First-principles data

rhombohedral Ge6Se8Sn in R-3, free-standing 2D crystal, layer number N = 1 / DFT (LDA) / CBM depth below vacuum: 4.89 eV
Li2ClBr in P-4m2, S substituting for Br, 1 in 8 / DFT-r2SCAN / a: 3.944 Å / cell length c: 5.712 Å / average distance from the impurity site to the 4 nearest atoms: 2.440 Å / change in cell volume per atom: -0.947 %